Q: What does PET-OMat-S (machine-learned potential) give for tetragonal ZnCuCa$_4$ (P4/mmm)?
A: The elastic constant C$_{44}$ is 16.44 GPa, the Hill-averaged Poisson ratio is 0.248, the longitudinal acoustic velocity (polycrystalline average) is 4.084 km/s, the shear sound speed (polycrystalline) is 2.363 km/s and the Debye temperature from elastic constants is 252.9 K.

Task: estimate the GGA-PBEsol result for trigonal Ga$_2$Au$_2$ScSr (P$\bar{3}$m1) (constrained to the SrYAu$_2$Ga$_2$ lattice).
Answer: nearest-neighbor distance averaged over all atoms 2.833 Å and mean distance between the scandium site and the 12 closest atoms 2.985 Å

Q: What does GGA-PBEsol give for trigonal FeInPbF$_6$ (P3m1)?
A: The calculated bandgap is 0.31 eV.

Task: estimate the LC-ωPBE result for tetragonal Al$_2$GaBN$_4$ (I$\bar{4}$2m) (P = 6 GPa).
Answer: calculated bandgap 9.53 eV